Within r2SCAN shifted to the HSE06 gap, SrZnSn(PO4)2 in P-1, no. 2 is found to have a refractive index at 589 nm in a direction 33° from the b axis of 1.77, a refractive index at 589 nm at 14° to the c axis of 1.79 and a refractive index at 589 nm in a direction 32° from the a axis of 1.83.
Na2ZrGeSe4 in P2/m, no. 10 was studied in HSE06, where its computed smallest direct band-gap energy Eg,dir equals 0.87 eV and its computed band gap with SOC equals 0.72 eV.
Within r2SCAN+U, SrV4O10 (strontium vanadium oxide) in P-1, no. 2 is found to have an electron effective mass m* of 12.00 m_0.
Within HSE06, MnCrGeO6 in P4_2nm, no. 102 is found to have a computed smallest direct band-gap energy Eg,dir of 2.27 eV.